DFT results

At the MACE-MPA-0 (machine-learned potential) level, Li4UO5 (I4/m) shows an atomic volume of 10 Å3/atom.
At the rVV10 level, UNi6Ge6 (P6/mmm) shows a magnetic moment of 0.2 Bohr magnetons per atom.
At the PBEsol level, TaMoFe4 (P-3m1) (+2.4% biaxial strain in the (0001) plane, other dimensions held) (remark: doubtful) shows a density of states within about 0.4 eV of the Fermi energy of 1.262 states/eV per atom, a spin polarisation of the electronic states near the Fermi level of -5.42 %, a maximum local spin moment of 1.530 μB, a strain-induced change in total energy of 20.42 meV/atom and a mean in-plane stress σ∥ (positive = tensile) of 11.20 GPa.
According to SevenNet-0 (machine-learned potential), AuCu2Sn3 (P63/mmc) has a softest optical mode frequency at q = 0 (negative if unstable) of 30.75 cm⁻¹.
According to rev-vdW-DF2, Re3SSe5 (Cm) has an atomic volume of 20 Å3/atom.
At the r2SCAN level, Si4CGe3 (P3m1) shows an E_form of 0.3 eV per atom.
At the rev-vdW-DF2 level, HfSnTe4 (P-3m1) shows a calculated energy band gap of 0.0 eV.
At the HSE06 level, W2Ru3Ni (Cm) shows an atomic volume of 14 Å3/atom.